Calculated properties

polar orthorhombic (Pca21) ZrO2 with uncompensated vacancies on 1.56% of the O sites, (001) film at +2% biaxial strain, Zr32O63 cell / LDA (remark: not checked against measurements) / average low-frequency dielectric constant at constant strain: 26.6 / static relative permittivity ε_r along the film normal at constant strain: 26.9 / average high-frequency dielectric constant ε_∞: 5.80 / κ along the long axis a (static, fixed strain): 23.0 / static relative permittivity ε_r along the b axis at constant strain: 29.8 / static dielectric constant parallel to the polarization axis c at constant strain: 26.9
Si(100)-(2×1) with every dimer capped by one OH and one H, the OH groups aligned on one side of the row, surface O atom (bonded to H, and to B of the adsorbate; donating an H bond to O; 0.7 Å above the adsorbate-free surface's top heavy atom) beside reacted BCl3 (split into BCl2HO (with OH from the slab, with no bond to the surface) and Cl (on Si)), surface coverage 0.85 nm⁻² / r2SCAN on r2SCAN+rVV10 geometries (remark: other products may be lower) / ground-state q_Bader(O): -1.48 e / Bader charge of O with the core hole (hole charge included): -0.89 e
hydroxylated (-111) surface of monoclinic ZrO2 with 4.5 bridging OH groups per nm², Cl atom (in Cl3Si; bonded to Si) of the adsorbed product of the step O-H* + SiCl4 → O-SiCl3* + HCl, surface coverage 0.75 nm⁻² / HSE06 ΔSCF on r2SCAN+rVV10 geometries (remark: its lab check passed, but had no case like this; the product may have lower forms) / Cl 2p3/2 core ionization energy (relative to the vacuum level of the surface with no adsorbate, calibrated using one experimental peak): 205.06 eV
NO on the bare RuAl(110) surface, molecularly adsorbed at 1.00 per nm² / r2SCAN+rVV10 (remark: this method missed its lab check; at best metastable, as a reacted form is lower in r2SCAN+rVV10) / ΔE_ads (negative means binding): -2.84 eV
amorphous In-Ga oxide (In:Ga = 1:1), O atom (bonded to 2 In and 1 Ga; to 1 In and 2 Ga without the defect; 2.96 Å from the defect) at interstitial H (charge +1; as a hydroxyl; nearest metals Ga at 2.3 Å, Ga at 2.3 Å, Ga at 2.5 Å, Ga at 2.9 Å and In at 3.2 Å) / HSE06 on r2SCAN geometries (remark: such values missed their lab check; a learned potential made the glass) / ¹⁷O quadrupole coupling constant (C_Q): 3.58 MHz
NH on the Si-terminated tetragonal MoSi2(112) surface at an initial N coverage of 9.7 atoms/nm², lateral cell area: 1.24 nm² / rev-vdW-DF2 (remark: this method missed its lab check on clean surfaces; the surface itself rearranges; the layer has a lower arrangement that the search missed; may include a further rebuilding of the surface) / ΔE_f [NH3(g)/H2(g) reference]: -1.24 eV / shift in adsorption energy vs. the clean surface (positive if weaker): -0.64 eV
IGZO in P2/m, vacancy–vacancy complex (Va_O–Va_In), ordered cation arrangement, most stable geometry at each charge q / HSEsol (remark: not checked against measurements) / lowest eigenvalue of the elastic dipole tensor in charge state -1, with the Fermi level at the VBM (positive for lattice expansion): -2.0 eV / middle eigenvalue of the elastic dipole tensor, charge state -1, E_F at the valence band maximum (positive for lattice expansion): 4.0 eV / highest principal component of the elastic dipole tensor, P_max (charge state -1, Fermi level at the valence band maximum, positive for expansion of the host): 5.0 eV
two-atom system of uncharged V and Pd in free space, lowest-energy electronic solution found, head-on encounter, energy as E_CM / scalar-relativistic CCSD(T) (remark: not checked against measurements; less sure, as one determinant describes the pair poorly) / distance of closest approach at 1 eV: 1.716 Å / distance of closest approach at 3 eV: 1.619 Å
Mo in Im-3m, free-standing 1.12 nm thick (110) film, 5 atomic layers, with 7.1 Cl atoms/nm² adsorbed in an ordered layer on the top face, 300 K, current along [001] / RPBE on rescaled r2SCAN geometries (remark: not checked against measurements; the adsorbed atoms are so close that they probably repel and overlap) / ballistic conductance per width G/W at -0.2 eV relative to the Fermi level: 15.1 G₀/nm / ballistic conductance per width G/W at -0.1 eV relative to the Fermi level: 14.2 G₀/nm / ballistic conductance per width G/W at +0.1 eV relative to the Fermi level: 14.2 G₀/nm / ballistic conductance per width G/W at +0.2 eV relative to the Fermi level: 15.5 G₀/nm
Al(CH3)Cl* → AlCl* + CH3* on Al/Co-terminated CoAl(110) / rev-vdW-DF2 / transition-state Al–C bond length for the bond being broken: 2.29 Å / TS imaginary mode frequency with a frozen slab (absolute value): 38 1/cm / net QTAIM charge on the adsorbate in the transition state: 0.48 e / ΔE_ZPE‡ for the forward reaction: -0.01 eV
amorphous indium gallium zinc oxide with an atomic ratio of In:Ga:Zn = 1:3:6, O atom (of a hydroxyl; neighbours Zn at 1.95 Å (which has 4 O), Zn at 2.00 Å (4 O), Zn at 2.33 Å (5 O); H at 0.976 Å; 0.98 Å from the defect) at interstitial H (charge -1; as a hydroxyl; nearest metals Zn at 2.3 Å, Zn at 2.4 Å, Ga at 2.4 Å, Zn at 2.7 Å and Zn at 2.9 Å) / HSE06 ΔSCF on r2SCAN geometries (remark: a learned potential made the glass; metals trap two of the electrons, and in HSE06 such forms are almost never as stable as charge +1; without the cell's charged background, about 0.2 eV higher per unit of positive charge) / ΔBE(O 1s) relative to the O mean in the defect-free film: 1.48 eV
CHCC* → CH* + C2* on W(110) / non-spin-polarized r2SCAN+rVV10//rev-vdW-DF2 (remark: the same calculation in rev-vdW-DF2 missed its lab check; these minima needn't be the lowest) / E_TS − E_min, with min the local minimum just before the transition state: 0.337 eV / reverse activation barrier from the local minimum immediately after the transition state: 1.132 eV
single Rh atom on free-standing ML 1H-NbS2 with one empty S column, where the adatom comes to rest / rev-vdW-DF2 (remark: the same calculation in r2SCAN+rVV10 missed its lab check) / out-of-plane distance from the centre plane of the sheet: 1.17 Å
amorphous In-Zn oxide (In:Zn = 1:3), Zn atom (bonded to 4 O; 3.12 Å from the defect) at interstitial H (charge +1; as a hydroxyl; nearest metals Zn at 2.3 Å, Zn at 2.4 Å, Zn at 2.4 Å, Zn at 2.6 Å and Zn at 2.6 Å) / r2SCAN (remark: such values missed their lab check; a learned potential made the glass) / C_Q (e²qQ/h) of ⁶⁷Zn: -19.5 MHz / quadrupolar asymmetry parameter η_Q: 0.71
splitting of Si(OSiH3)3-OH (model cluster for SiO2) at its Si–O bond by the HF2⁻ anion together with the NH4⁺ cation in aqueous medium, explicit solvation by 3 extra waters, 1 molar etchant in preassociated form, associative channel / r2SCAN-D4/SMD//B3LYP-D4 (remark: this method missed its lab check) / ΔG of the reactant complex vs. separated reactants (25 °C): 19.2 kJ/mol / ΔG‡(TS1) vs. separated reactants (Si–F formation, 25 °C): 45.3 kJ/mol / free-energy difference at 25 °C (first intermediate, an adduct, minus separated reactants): 34.1 kJ/mol / Gibbs energy ΔG of transition state 2 (transfer of hydrogen) relative to the infinitely separated reactants at 25 °C: 35.4 kJ/mol / Gibbs free energy of the second intermediate (adduct) relative to the separated reactants at 25 °C: 25.6 kJ/mol / TS3 free energy vs. free reactants (Si-O bond rupture, 25 °C): 47.7 kJ/mol
InMe3 adsorbed on hydroxylated monoclinic HfO2(-111), with 2.3 terminal OH, 2.3 bridging OH and 2.3 H2O per nm², molecularly adsorbed at 0.76 per nm² / r2SCAN+rVV10 (remark: a bond of the surface opens) / sum of the net atomic Bader charges over the adsorbate: -0.05 e / vacuum energy level shift on adsorption: 0.05 eV